DFT results

At the DFT (r2SCAN) level, KTl3Cr2V2Cl10F2 [P1, #1] shows a largest atomic moment of 3.06 μB, a magnetisation of 0.00 T and a lead of parallel spins over the best other order of -9 meV per magnetic atom.